First-principles data

diamond cubic Si [Fd-3m], Al on Si's site next to interstitial Fe, charge 0, spin 3/2, about Cs symmetry, nucleus: Fe with 9 Si at 2.45 to 2.80 Å and 1 Al at 2.46 Å, part of the defect and with the most spin by r2SCAN on HSE06 geometries (remark: transition-metal guests' couplings missed their lab check; the orbital term is left out, and may be large) => isotropic ⁵⁷Fe hyperfine coupling a -10.2 MHz, axial ⁵⁷Fe hyperfine coupling b (A∥ = a + 2b) 1.87 MHz
beta-Si₃N₄, interstitial Fe atom (Feᵢ), charge +2, spin 2, about Ci symmetry, nucleus: Fe with 6 N at 2.38 Å, part of the defect and with the most spin by r2SCAN on HSE06 geometries (remark: transition-metal guests' couplings missed their lab check; the orbital term is left out, and may be large) => isotropic ⁵⁷Fe hyperfine coupling a -11.1 MHz, axial ⁵⁷Fe hyperfine coupling b (A∥ = a + 2b) 5.28 MHz